Simulation summary

formula  system  theory  remark  impurity segregation energy from substitutional solution in bulk iridium, energetically most favourable site (negative if bound) [eV]
silver at the Σ5 (001) twist grain boundary in face-centered cubic iridium  area per solute atom of 0.74 nm²  RPBE  the same calculation in r2SCAN missed its lab check  -0.85